Simulation summary

HSE06 on r2SCAN geometries gives a 3C-SiC crystal (F-43m) with 1.5×10²¹ selenium atoms per cubic centimeter incorporated on 3.12% of its carbon sites (neutral dopants in a periodic supercell, undoped r2SCAN lattice parameters, without SOC) (remark: this method missed its lab check) a theoretical energy gap change of the dopant-free host with an equal number of excess electrons in a homogeneous neutralizing background of -0.103 eV, an optical mass m$_{opt}$ with the donors replaced by host atoms and jellium at the same free-electron count of 0.393 m_e and an unscreened plasma energy ħω_p of the undoped host at the same electron density in jellium of 3.25 eV.
TASK on r2SCAN geometries predicts that F-43m ZnSe containing 3.4×10²⁰ cm⁻³ of Li_Zn defects (1.56% of Zn sites) (neutral dopants in a periodic supercell, undoped r2SCAN lattice parameters, without SOC) (remark: the same calculation in HSE06 missed its lab check) has a theoretical ΔE$_{g}$ (undoped host, same hole density, jellium background) of 0.012 eV, an optical band gap widening (undoped host, same hole concentration, jellium background) of 0.184 eV, a m*$_{h}$,opt of the undoped host at matched carrier density with jellium compensation of 0.682 m_e and an unscreened plasma energy of the undoped host at the same hole concentration with a jellium background of 0.833 eV.
r²SCAN gives InAlP$_{2}$ (P-4m2) with 3.12% of the P sites occupied by Te (6.8×10²⁰ cm⁻³) (atomically ordered alloy, neutral dopants on a regular lattice, r2SCAN cell of the dopant-free crystal, SOC off) (remark: the same calculation in HSE06 missed its lab check) a theoretical energy gap change of the dopant-free host with an equal number of excess electrons in a homogeneous neutralizing background of -0.010 eV.
TASK on r2SCAN geometries gives MgZnO2 (Pmc21) with Sb on 6.25% of the Mg sites (1.3×10²¹ cm⁻³) (ordered alloy, periodic array of neutral dopants, at the undoped r2SCAN lattice, site symmetry m, no spin-orbit coupling) (remark: the same calculation in HSE06 missed its lab check; another form is close in energy, and other methods may prefer it) a theoretical energy gap change of the dopant-free host with an equal number of excess electrons in a homogeneous neutralizing background of -0.095 eV, an increase in the optical gap ΔE$_{g}$,opt (undoped host, equal electron density in jellium) of 0.948 eV, an optical mass m$_{opt}$ with the donors replaced by host atoms and jellium at the same free-electron count of 0.512 m_e and an unscreened plasma energy ħω_p of the undoped host at the same electron density in jellium of 1.89 eV.
r²SCAN predicts that W-substituted R3m InGaZnO$_{4}$ (Zn-site fraction 4%, dopant density 4.9×10²⁰ cm⁻³) (Ga/Zn layer-ordered crystal, charge-neutral dopants repeated periodically, cell at the pristine-host r2SCAN lattice, dopant site 3m, spin-orbit omitted) (remark: the same calculation in HSE06 missed its lab check) has a theoretical energy gap change of the dopant-free host with an equal number of excess electrons in a homogeneous neutralizing background of -0.002 eV, an increase in the optical gap ΔE$_{g}$,opt (undoped host, equal electron density in jellium) of 1.145 eV, an optical mass m$_{opt}$ with the donors replaced by host atoms and jellium at the same free-electron count of 0.413 m_e and an unscreened plasma energy ħω_p of the undoped host at the same electron density in jellium of 1.81 eV.
r²SCAN predicts that S-substituted AlP (F-43m, P-site dopant fraction 6.25%, dopant concentration 1.5×10²¹ cm⁻³) (neutral dopants in a periodic supercell, undoped r2SCAN lattice parameters, without SOC) (remark: the same calculation in HSE06 missed its lab check) has a theoretical energy gap change of the dopant-free host with an equal number of excess electrons in a homogeneous neutralizing background of -0.021 eV, an optical mass m$_{opt}$ with the donors replaced by host atoms and jellium at the same free-electron count of 0.455 m_e and an unscreened plasma energy ħω_p of the undoped host at the same electron density in jellium of 2.15 eV.
TASK on r2SCAN geometries gives cubic ZnS (F-43m) doped with Br on 3.12% of the S sites (8.0×10²⁰ cm⁻³) (neutral dopants in a periodic supercell, undoped r2SCAN lattice parameters, without SOC) (remark: the same calculation in HSE06 missed its lab check) a theoretical energy gap change of the dopant-free host with an equal number of excess electrons in a homogeneous neutralizing background of -0.052 eV.
TASK on r2SCAN geometries predicts that cubic SrTiO$_{3}$ (Pm-3m) doped with Y on 3.7% of the Sr sites (6.2×10²⁰ cm⁻³) (neutral dopants in a periodic supercell, undoped r2SCAN lattice parameters, without SOC) (remark: the same calculation in HSE06 missed its lab check; forms that distort the whole host were lower) has a theoretical energy gap change of the dopant-free host with an equal number of excess electrons in a homogeneous neutralizing background of 0.059 eV, an optical mass m$_{opt}$ with the donors replaced by host atoms and jellium at the same free-electron count of 0.746 m_e and an unscreened plasma energy ħω_p of the undoped host at the same electron density in jellium of 1.07 eV.